| compound | symmetry | system | theory | remark | result | measured |
|---|---|---|---|---|---|---|
| (100)-oriented tetragonal In4SbSe3 surface | I4/mmm | 5.9-Å-thick slab | PET-MAD-S 1.6 (machine-learned potential) | - | surface formation energy 0.2 J/m² | - |
| monoclinic NbTi2SnS8 | C2 | 2D sheet, N = 3 layers | r2SCAN meta-GGA | - | DOS within ~0.2 eV of EF 0.345 states/eV per atom | - |
| Pb2SeTe | I41/amd | neutral Se-on-Pb antisite, 32-atom cell, from the pure elements | DFT-LDA | doubtful: it includes the strain energy of another functional's geometry | E_f 1.9 eV | - |
| monoclinic Ag3I2ClBr6 | C2/m | - | r2SCAN meta-GGA | - | atomic volume 31 Å³/atom | - |
| (101)-oriented tetragonal ScTi4Ir5 surface | P4/mmm | 8.7-Å-thick slab | r2SCAN meta-GGA | doubtful | DOS within ~0.2 eV of EF 0.638 states/eV per atom | - |
| GaAsO4 | C2221 | (110) surface, 10.0 Å film | HSE06 hybrid DFT | - | calculated bandgap 4.9 eV | - |
| (110)-oriented cubic ScIrBi surface | F-43m | 4.5-Å-thick slab | DFT (PBEsol) | - | work function 3.9 eV | - |
| chalcopyrite copper aluminum telluride | - | substitutional manganese on the aluminum site, sublattice concentration 1/10 | HSE06 hybrid DFT | doubtful: the step to a band edge, which was taken from another method's bands, may not hold here | calculated max. energy gap near EF 1.768 eV | undoped CuAlTe2 (chalcopyrite, I-42d): band gap = 2.06 eV (300 K) |
| monoclinic Sr2HfSnO6 | P21/c | substitutional niobium on the hafnium site, sublattice concentration 1/4 | HSEsol | - | calculated max. energy gap near EF 3.679 eV; calculated E_gap (HOMO-LUMO) 1.797 eV; M_tot per cell 1 μ_B; maximum atom-resolved spin moment 0.748 μ_B | - |
| orthorhombic Co2AgNi6Cu6 | Fmm2 | - | r2SCAN meta-GGA | - | mass density 9.322 g/cm^3; average nearest-neighbor distance ⟨dNN⟩ 2.444 Å; lattice constant a 3.525 Å; cell length b 10.75 Å; length of lattice vector c 18.04 Å; mean Co–neighbor distance (12 nearest neighbors) 2.553 Å | - |
| monoclinic AuTe2Cl | Cm | - | r2SCAN meta-GGA | - | lattice constant a 12.55 Å; cell length b 4.002 Å; length of lattice vector c 4.804 Å; mass density 6.975 g/cm^3; average nearest-neighbor distance ⟨dNN⟩ 2.706 Å; β (conventional cell) 105.7 deg | - |
| (101)-oriented tetragonal FeSn4 surface | P4/mcc | 8.5-Å-thick slab | DFT (PBEsol) | - | magnetic moment per atom 0.3 Bohr magnetons per atom | - |
| hexagonal Mg14ZnSi | P-6m2 | neutral magnesium vacancy (next to 10 Mg and 2 Zn), 32 atoms per supercell | r2SCAN+rVV10 | - | DOS within ~0.4 eV of EF 0.369 states/eV per atom | - |
| hexagonal BaPt3Cu2 | P6/mmm | - | optPBE-vdW | - | DOS within ~0.4 eV of EF 0.519 states/eV per atom | - |
| LiFePO4 | Cmcm | neutral O vacancy (3-fold site), 28-atom cell | r2SCAN+rVV10 | - | M_tot per cell 16 μ_B; maximum atom-resolved spin moment 3.565 μ_B | - |
| rhombohedral ZnIn2SnO6 | R3 | substitutional germanium on the tin site, sublattice concentration 1/7 | r2SCAN meta-GGA | - | lattice constant a 5.381 Å; length of lattice vector c 14.29 Å; average distance from the dopant site to its 6 nearest neighbors 1.941 Å; relative variation of the volume per atom -0.929 % | - |